DFT results

Crystal & Space group & System & Method & Remark & Electron affinity χ [eV] \\
\hline
In2TeSe & R3m, no. 160 & isolated sheet, 2L & HSE06@PBE & doubtful & 4.0 \\